DFT results

PET-OMAD-S (machine-learned potential) run on CuSiAsTe (R3m) finished: formation energy per atom = 0.03 eV/atom